Simulation summary

At the r2SCAN+U level, Li4UF8 (Pnma) shows a stiffness coefficient c44 of 35.6 GPa, a stiffness coefficient c55 of 27.9 GPa and a stiffness coefficient c66 of 42.0 GPa.
According to r2SCAN, NbMoMn4 (#216) has a stiffness coefficient c11 of 230 GPa, a stiffness coefficient c12 of 60.1 GPa and a stiffness coefficient c44 of 80.8 GPa.
According to r2SCAN+U, FeScF5 (#14) has a stiffness coefficient c46 of 3.6 GPa.
According to r2SCAN+rVV10, GdH2Br (#166) has a stiffness coefficient c11 of 133 GPa, a stiffness coefficient c12 of 32.3 GPa, a stiffness coefficient c13 of 8.7 GPa, a stiffness coefficient c33 of 43.9 GPa, a stiffness coefficient c44 of 10.1 GPa and a stiffness coefficient c14 of -2.9 GPa.
At the r2SCAN+U level, Ce2Br5 (#11) shows a stiffness coefficient c11 of 28.3 GPa, a stiffness coefficient c12 of 14.7 GPa, a stiffness coefficient c13 of 13.7 GPa, a stiffness coefficient c22 of 46.3 GPa, a stiffness coefficient c23 of 16.8 GPa and a stiffness coefficient c33 of 38.5 GPa.
According to r2SCAN+rVV10, PdC4N2H6Br2 (#14) has a stiffness coefficient c44 of 2.2 GPa, a stiffness coefficient c55 of 8.7 GPa, a stiffness coefficient c66 of 7.8 GPa, a stiffness coefficient c15 of 1.1 GPa, a stiffness coefficient c25 of -2.9 GPa and a stiffness coefficient c35 of 4.2 GPa.
At the r2SCAN level, LaRh4In6 (#121) shows a stiffness coefficient c11 of 151 GPa, a stiffness coefficient c12 of 77.6 GPa, a stiffness coefficient c13 of 75.1 GPa, a stiffness coefficient c33 of 177 GPa, a stiffness coefficient c44 of 30.7 GPa and a stiffness coefficient c66 of 22.9 GPa.
According to r2SCAN+rVV10, GeSeS (#25) has a stiffness coefficient c11 of 154 GPa, a stiffness coefficient c12 of -4.0 GPa, a stiffness coefficient c13 of 8.6 GPa, a stiffness coefficient c22 of 128 GPa, a stiffness coefficient c23 of 10.1 GPa and a stiffness coefficient c33 of 26.6 GPa.
At the r2SCAN level, Co4Al (#87) shows a stiffness coefficient c16 of -67.5 GPa.
At the r2SCAN level, hexagonal LiZnSb shows a stiffness coefficient c11 of 99.9 GPa, a stiffness coefficient c12 of 42.8 GPa, a stiffness coefficient c13 of 18.0 GPa, a stiffness coefficient c33 of 106 GPa and a stiffness coefficient c44 of 28.3 GPa.
According to r2SCAN+U, Cr3BO6 (Pnma) has a stiffness coefficient c11 of 349 GPa, a stiffness coefficient c12 of 135 GPa, a stiffness coefficient c13 of 146 GPa, a stiffness coefficient c22 of 367 GPa, a stiffness coefficient c23 of 159 GPa and a stiffness coefficient c33 of 380 GPa.
According to r2SCAN+rVV10, Rb4Cu3Cl10 (#139) has a stiffness coefficient c11 of 56.4 GPa, a stiffness coefficient c12 of 20.5 GPa, a stiffness coefficient c13 of 26.8 GPa, a stiffness coefficient c33 of 61.3 GPa, a stiffness coefficient c44 of 8.5 GPa and a stiffness coefficient c66 of 22.7 GPa.
At the r2SCAN+U level, inverse spinel CoGa2O4 (#74) shows a stiffness coefficient c11 of 326 GPa, a stiffness coefficient c12 of 109 GPa, a stiffness coefficient c13 of 163 GPa, a stiffness coefficient c22 of 347 GPa, a stiffness coefficient c23 of 165 GPa and a stiffness coefficient c33 of 301 GPa.
At the r2SCAN+rVV10 level, C3H9N3O3 (#2) shows a stiffness coefficient c24 of 0.6 GPa, a stiffness coefficient c25 of -0.6 GPa, a stiffness coefficient c26 of -4.0 GPa, a stiffness coefficient c34 of 0.7 GPa, a stiffness coefficient c35 of 0.7 GPa and a stiffness coefficient c36 of 2.0 GPa.
At the r2SCAN+rVV10 level, C12H8Br2CoN4 (#2) shows a stiffness coefficient c11 of 27.9 GPa, a stiffness coefficient c12 of 3.4 GPa, a stiffness coefficient c13 of 9.0 GPa, a stiffness coefficient c22 of 22.9 GPa, a stiffness coefficient c23 of 11.1 GPa and a stiffness coefficient c33 of 46.3 GPa.
According to r2SCAN+U, CsFeP2O7 (P21/c) has a stiffness coefficient c44 of 33.7 GPa, a stiffness coefficient c55 of 43.0 GPa, a stiffness coefficient c66 of 53.5 GPa, a stiffness coefficient c15 of -1.6 GPa, a stiffness coefficient c25 of 3.5 GPa and a stiffness coefficient c35 of 2.4 GPa.
At the r2SCAN level, Hf2PdAu3 (#99) shows a stiffness coefficient c11 of 217 GPa, a stiffness coefficient c12 of 170 GPa, a stiffness coefficient c13 of 123 GPa, a stiffness coefficient c33 of 328 GPa, a stiffness coefficient c44 of 73.0 GPa and a stiffness coefficient c66 of 119 GPa.
At the r2SCAN+rVV10 level, La8SnBi5 (#82) shows a stiffness coefficient c16 of -0.2 GPa.
At the r2SCAN+rVV10 level, C26H32Cd2N6O12 (P-1) shows a stiffness coefficient c45 of -4.4 GPa, a stiffness coefficient c46 of -0.9 GPa and a stiffness coefficient c56 of -1.0 GPa.
According to r2SCAN, MgPt2Ag (#123) has a stiffness coefficient c11 of 214 GPa, a stiffness coefficient c12 of 138 GPa, a stiffness coefficient c13 of 131 GPa, a stiffness coefficient c33 of 215 GPa, a stiffness coefficient c44 of 81.1 GPa and a stiffness coefficient c66 of 95.1 GPa.
According to r2SCAN, MoCo3Ni4 (#139) has a stiffness coefficient c11 of 294 GPa, a stiffness coefficient c12 of 215 GPa, a stiffness coefficient c13 of 159 GPa, a stiffness coefficient c33 of 350 GPa, a stiffness coefficient c44 of 142 GPa and a stiffness coefficient c66 of 162 GPa.
At the r2SCAN+rVV10 level, Fr6SnCl8 (#148) shows a stiffness coefficient c11 of 29.7 GPa, a stiffness coefficient c12 of 9.7 GPa, a stiffness coefficient c13 of 10.6 GPa, a stiffness coefficient c33 of 31.7 GPa, a stiffness coefficient c44 of 1.6 GPa and a stiffness coefficient c14 of -0.6 GPa.
According to r2SCAN, CaBi2ZrO6 (#146) has a stiffness coefficient c11 of 132 GPa, a stiffness coefficient c12 of 88.8 GPa, a stiffness coefficient c13 of 28.5 GPa, a stiffness coefficient c33 of 88.4 GPa, a stiffness coefficient c44 of 27.7 GPa and a stiffness coefficient c14 of 13.8 GPa.
According to r2SCAN, La2NiAg (P21/m) has a stiffness coefficient c11 of 59.7 GPa, a stiffness coefficient c12 of 49.4 GPa, a stiffness coefficient c13 of 43.0 GPa, a stiffness coefficient c22 of 75.8 GPa, a stiffness coefficient c23 of 44.9 GPa and a stiffness coefficient c33 of 66.3 GPa.
According to r2SCAN, Ho2CuB4O10 (#14) has a stiffness coefficient c11 of 351 GPa, a stiffness coefficient c12 of 119 GPa, a stiffness coefficient c13 of 123 GPa, a stiffness coefficient c22 of 345 GPa, a stiffness coefficient c23 of 132 GPa and a stiffness coefficient c33 of 438 GPa.
According to r2SCAN+rVV10, Nb2Sb2S7 (#44) has a stiffness coefficient c44 of 15.1 GPa, a stiffness coefficient c55 of 21.6 GPa and a stiffness coefficient c66 of 36.1 GPa.
According to r2SCAN+rVV10, GeSi2Se6 (C2/c) has a stiffness coefficient c11 of 53.2 GPa, a stiffness coefficient c12 of 25.4 GPa, a stiffness coefficient c13 of 15.1 GPa, a stiffness coefficient c22 of 36.8 GPa, a stiffness coefficient c23 of 18.2 GPa and a stiffness coefficient c33 of 42.9 GPa.
According to r2SCAN, Ca5Zn2Sn (I4/mcm) has a stiffness coefficient c11 of 51.8 GPa, a stiffness coefficient c12 of 22.8 GPa, a stiffness coefficient c13 of 26.6 GPa, a stiffness coefficient c33 of 40.0 GPa, a stiffness coefficient c44 of 26.2 GPa and a stiffness coefficient c66 of 19.3 GPa.
According to r2SCAN+rVV10, vacancy-ordered double perovskite Cs2PtBr6 has a stiffness coefficient c11 of 23.7 GPa, a stiffness coefficient c12 of 11.5 GPa and a stiffness coefficient c44 of 11.5 GPa.
According to r2SCAN, K3MoN3 (#63) has a stiffness coefficient c11 of 92.8 GPa, a stiffness coefficient c12 of 22.7 GPa, a stiffness coefficient c13 of 31.2 GPa, a stiffness coefficient c22 of 94.9 GPa, a stiffness coefficient c23 of 39.7 GPa and a stiffness coefficient c33 of 103 GPa.
According to r2SCAN+rVV10, La5SbSe4 (#71) has a stiffness coefficient c11 of 118 GPa, a stiffness coefficient c12 of 18.4 GPa, a stiffness coefficient c13 of 76.6 GPa, a stiffness coefficient c22 of 176 GPa, a stiffness coefficient c23 of 18.5 GPa and a stiffness coefficient c33 of 117 GPa.
According to r2SCAN, KPuP2S7 (#14) has a stiffness coefficient c44 of 14.2 GPa, a stiffness coefficient c55 of 12.0 GPa, a stiffness coefficient c66 of 6.6 GPa, a stiffness coefficient c15 of -0.6 GPa, a stiffness coefficient c25 of 1.2 GPa and a stiffness coefficient c35 of -0.4 GPa.